At the r2SCAN meta-GGA level, In2Pd2Sr in P4/nmm, #129 shows a Sr 4d partial density of states at the Fermi level per eV per Sr atom of 0.45, a Pd 4d partial density of states at the Fermi level per eV per Pd atom of 0.21, an In 5s partial density of states at the Fermi level per eV per In atom of 0.076 and an In 5p partial density of states at the Fermi level per eV per In atom of 0.58.
According to r²SCAN+rVV10 shifted to the HSE06 gap, KHF in C2/m, #12 has a n(0) of 1.36, a high-frequency relative permittivity of 1.84, an index of refraction n for 589 nm light of 1.36, a Δn(λ → ∞) of 0.036, a birefringence (λ = 589 nm) of 0.038 and a Vd of 89.